Computed values

[r²SCAN] Mn2PrSi2 [#139]: Δa/a (%) per 1% ΔV/V = 0.32, per cent change in c-axis length for a unit-cell volume change of 1 per cent = 0.36
[r²SCAN] BaSrO2 [R-3m]: Δa/a (%) per 1% ΔV/V = 0.35, per cent change in c-axis length for a unit-cell volume change of 1 per cent = 0.31
[r2SCAN+rVV10] tetragonal AgCl2Cs: Δa/a (%) per 1% ΔV/V = 0.35, per cent change in c-axis length for a unit-cell volume change of 1 per cent = 0.31
[r²SCAN] In2SnO5 [Cmcm]: Δa/a (%) per 1% ΔV/V = 0.36, percentage b-axis strain at 1% volumetric strain = 0.32, per cent change in c-axis length for a unit-cell volume change of 1 per cent = 0.32
[r²SCAN] Co6Ge6Mg [#191]: Δa/a (%) per 1% ΔV/V = 0.38, per cent change in c-axis length for a unit-cell volume change of 1 per cent = 0.25
[r2SCAN+rVV10] GaSb3SnZn [#44]: Δa/a (%) per 1% ΔV/V = 0.33, percentage b-axis strain at 1% volumetric strain = 0.34, per cent change in c-axis length for a unit-cell volume change of 1 per cent = 0.33
[r²SCAN] B82 InNi2: Δa/a (%) per 1% ΔV/V = 0.31, per cent change in c-axis length for a unit-cell volume change of 1 per cent = 0.37
[r²SCAN] Ga2Ho3Mn3Si [#189]: Δa/a (%) per 1% ΔV/V = 0.36, per cent change in c-axis length for a unit-cell volume change of 1 per cent = 0.29